{"formula": "MoSi2", "sg": "I4/mmm", "case": "B on Si's site", "xc": "r2SCAN + defect scattering theory", "remark": "not checked against measurements; only the initial slope, as a whole at.% may add far less; may not be converged with the cell's size", "average residual resistivity per at.% over crystal directions, dilute limit [μΩ cm per at.%]": 15.7, "specific residual resistivity along the a axis (dilute limit) [μΩ cm per at.%]": 18.4, "c-axis residual resistivity per atomic percent in the dilute limit [μΩ cm per at.%]": 10.2}
{"formula": "InGaZnO4", "sg": "P2/m, #10", "case": "Sc_Ga center, chemically ordered cations, lowest-energy relaxed structure in each charge state", "xc": "DFT-HSE06", "remark": "not checked against measurements", "relaxation volume ΔV_rel of the 0 charge state [Å3]": 6.1, "biaxial strain coefficient of the formation energy, (001) plane, tensile strain positive, charge state q = 0 [meV/%]": -36, "formation energy change per unit tensile strain under [100] uniaxial stress, defect charge 0 [meV/%]": 0}
{"formula": "4H-SiC", "case": "F_C-P_C, 4H structure, charge state +2, at the carbon site coordinated by 4 silicon atoms at 1.89 Å", "xc": "DFT-r2SCAN", "Q_Si (Bader, single atom at r = 1.9 Å from the defect centre) [e]": 1.86, "Q_Si (Bader, single atom at r = 2.4 Å from the defect centre) [e]": 2.79, "mean Bader charge on the 2 Si atoms in the lower-valued of 2 groups at 2.5 Å from the defect centre [e]": 2.68, "Bader charge of one Si atom 2.5 Å from the defect center (higher value of the 2 types at that distance) [e]": 2.81, "avg. Bader charge (2 C sites, 2.5 Å from defect center) [e]": -2.75, "Q_Si (Bader, single atom at r = 2.9 Å from the defect centre) [e]": 2.75}
{"formula": "free-standing wz-AlN(11-20) (bulk space group P6_3mc, thickness of 7 cation layers)", "case": "nothing adsorbed on either face", "xc": "r2SCAN+rVV10", "remark": "not checked against measurements", "average bond length of 3-fold coordinated surface N [angstrom]": 1.81, "average Bader charge of surface N_3c [e]": -2.34}
{"formula": "BuSH adsorbed on bare Si(100), with buckled dimers (p(2×2))", "case": "molecularly adsorbed at 0.85 per nm²", "xc": "r2SCAN+rVV10", "remark": "this method missed its lab check", "adsorption energy (negative if bound) [eV]": -1.54}
{"formula": "wurtzite GaN", "sg": "P63mc", "case": "interstitial H next to interstitial N, charge +1, spin 1/2, about C1 symmetry, nucleus: Ga with 4 N at 1.89 to 1.97 Å, 2.74 Å from the atom with the most spin", "xc": "PBEsol on HSE06 geometries", "remark": "the isotropic part lacks core polarization", "A_iso(⁶⁹Ga) [MHz]": 83.2, "b(⁶⁹Ga) (axial hf term, A∥ = a + 2b) [MHz]": 17.0}
{"formula": "wurtzite AlN doped with 8.33% Lu on the cation sites", "case": "(0001) epitaxial film, biaxial strain of -1%, alloy modelled by one Al44Lu4N48 SQS, spatially uniform P reversal passing through hexagonal BN-like layers", "xc": "r2SCAN+rVV10", "average anion displacement during polarization switching, measured against the cations [angstrom]": 1.201, "average effective charge carried by an anion during switching [e]": -2.95}
{"formula": "gaseous Ru(allyl)(CO)2⁺", "case": "singlet, cation of: (allyl)dicarbonylruthenium", "xc": "ωB97X-D3(BJ)", "min. Ru-C distance (centre to ligand) [angstrom]": 1.837, "largest Ru–C separation between centre and ligand [angstrom]": 2.221, "θ(C–Ru–C) [°]": 89, "smallest C-Ru-allyl angle [degrees]": 99, "largest C-Ru-allyl angle [degrees]": 136}
{"formula": "PF3⁻ formation from gaseous Ru(CO)2(PF3) by electron-induced ion-pair dissociation, leaving Ru(CO)2⁺", "xc": "B2GP-PLYP-D3(BJ)//ωB97X-D3(BJ)", "remark": "not checked against measurements", "Eth (thermochemical, 0 K) [eV]": 9.86}
{"formula": "gas-phase dissociation SiMe2(SiMe3)⁺ → SiMe2 + SiMe3⁺", "xc": "ωB97M-V//ωB97X-D3(BJ)", "remark": "not checked against measurements", "ΔE of dissociation at 0 K [eV]": 2.37}
{"formula": "second intermediate in the aqueous cleavage of the Si-O bond of SiH2(OSiH3)-OSiH3 (a cluster model of hydrogen silsesquioxane) by HF with H3O⁺", "case": "3 further explicit waters, etchant at 1 mol/L, its parts already together, associative path; at this point: adduct", "xc": "ωB97M-V/SMD//B3LYP-D4", "Wiberg index of the scissile Si–O bond to the leaving group": 0.70, "charge of the central Si in Knizia's intrinsic atomic orbital scheme [e]": 1.40, "IAO charge on the leaving O [e]": -0.99, "Wiberg index of the Si–F bond just formed": 0.56}
{"formula": "W(110) surface reaction step AlH3Cl(s) + WOCl3(s) → WHOCl3(s) + AlH2Cl(s), with (s) denoting an adsorbed surface species", "xc": "rev-vdW-DF2", "remark": "this method puts whole depositions too far uphill", "reaction energy with each species adsorbed separately [eV]": 0.50}